Within DFT (PBEsol), Ti2Ni [Fm-3m, no. 225] is found to have an E_form of 0.1 eV/atom. As measured, Ti2Ni (Fd-3m) has a formation enthalpy of -20 kcal/mol, or -0.289 eV/atom (298 K).